1. Li3Ni2In3 in R3m: r2SCAN formation energy from the elements -0.26 eV/atom